Simulation summary

| Formula | Symmetry | Case | Functional | Remark | Result |
|---|---|---|---|---|---|
| Pb5CdSe3S3 | P4/mmm, no. 123 | - | DFT (r2SCAN) | - | computed smallest direct gap 0.608 eV |
| Hf2CrSi2 | C2/m, no. 12 | - | DFT (PBEsol) | - | net magnetic moment 0.15 μB per atom |
| SrHgGeSe4 | Ama2, no. 40 | - | HLE16 | - | mean electron effective mass 0.67 electron masses |
| Ge2Hg2STe3 | P4/mmm, no. 123 | - | SevenNet-0 (machine-learned potential) | - | formation energy -0.07 eV per atom |
| MgZrTe2 | P63/mmc | - | DFT (PBEsol) | doubtful: the gap is so narrow that the bands may be inverted | mean electron effective mass 0.60 electron masses |
| Bi3SbSeTe5 | Pm, no. 6 | - | PBEsol+D3(BJ) | - | computed smallest direct gap 0.202 eV |
| PbBeZn2Se4 | P3m1 | - | SCAN | - | volume 24.2 Å³ per atom |
| χ-WCo3 | - | opposite spins on successive (0001) layers | DFT (r2SCAN) | - | density of states within about 0.2 eV of the Fermi level 0.827 states/eV per atom; largest spin moment on one atom 0.306 μB |